DFT-r2SCAN gives a Zn atom (bonded to 4 O; 2.64 Å from the defect) at interstitial H (charge -1; as a hydroxyl; nearest metals Ga at 2.5 Å, Ga at 2.5 Å, Zn at 2.6 Å, Zn at 3.0 Å and In at 3.3 Å) in amorphous InGaZnO4 (remark: not checked against measurements; a learned potential made the glass; it may ionize in a larger cell; metals trap two of the electrons, and in HSE06 such forms are almost never as stable as charge +1; includes a lasting rearrangement of the glass; without the cell's charged background, about 0.2 eV higher per unit of positive charge; with the core hole its sign may differ) an initial-state Zn 1s core-level binding energy shift relative to the Zn average in the defect-free film of -0.41 eV and a defect-induced initial-state shift in the Zn 1s binding energy of the same atom of -0.78 eV.